Calculated properties

Crystal, System, Functional, Remark, BDE(0 K) [eV]
gas-phase dissociation VCl3(OSiMe3) → VCl3 + OSiMe3, -, B2GP-PLYP-D3(BJ)//ωB97X-D3(BJ), not checked against measurements, 4.43
the gas-phase dissociation Co(iPr-amd)2 → Co(iPr-amd) + iPr-amd, "iPr-amd: N,N'-diisopropylacetamidinato", PBE0-D3(BJ)//ωB97X-D3(BJ), not checked against measurements, 4.23
the gas-phase dissociation RhCp(vtms)(CO) → RhCp(CO) + SiMe3(vinyl), vtms: vinyltrimethylsilane, r2SCAN-D4//ωB97X-D3(BJ), not checked against measurements; a ground state's spin is unsure, 2.22
dissociation of gaseous BCl2(NiPr2) into BCl2 and NiPr2, -, B2GP-PLYP-D3(BJ)//ωB97X-D3(BJ), not checked against measurements, 5.21
gas-phase dissociation RuH(iPr-amd)(CO)2 → Ru(iPr-amd)(CO)2 + H, "iPr-amd: N,N'-diisopropylacetamidinato", ωB97M-V//ωB97X-D3(BJ), not checked against measurements, 2.81
the gas-phase dissociation WMe5 → WMe4 + CH3, -, CCSD(T)//ωB97X-D3(BJ), not checked against measurements, 1.80
the gas-phase dissociation YCl2(OSiMe3) → YCl2 + OSiMe3, -, r2SCAN-D4//ωB97X-D3(BJ), not checked against measurements, 5.64
the gas-phase dissociation P(CF3)2 → P(CF3) + CF3, -, CCSD(T)//ωB97X-D3(BJ), not checked against measurements, 2.74